Computed values

[r2SCAN] hexagonal Zr4AsN3 (P6_3/mmc): shortest Zr–N bond length = 2.28 Å, shortest Zr–As bond length = 2.72 Å